We ran PBE+D3(BJ) on orthorhombic InGaAl₂As₂Sb₂ (Fmm2, No. 42) (remark: doubtful: the gap is so narrow that the bands may be inverted) and found that its CBM effective mass is 0.12 m₀.
When trigonal ZrSn₃Se₈ (P3̄m1, No. 164) is calculated with LAK, the CBM effective mass is 0.46 m₀.